| compound | case | functional | Bader charge on Ru in the ground state [e] | Bader charge of Ru with the core hole (hole charge included) [e] |
|---|---|---|---|---|
| adsorbate-free Ru(0001) | surface Ru atom (bonded to 9 Ru, and to N of the adsorbate; 0.1 Å above the adsorbate-free surface's top heavy atom; one of 3 alike) beside adsorbed atomic N, at a coverage of 0.99/nm² | r2SCAN on r2SCAN+rVV10 geometries | 0.23 | -0.09 |
| clean RuAl(110) slab | surface Ru atom (bonded to 6 Al and 4 Ru, and to N of the adsorbate; 0.2 Å above the adsorbate-free surface's top heavy atom) beside intact adsorbed HNEt2, at a coverage of 1.00/nm² | r2SCAN on r2SCAN+rVV10 geometries | -1.49 | -1.35 |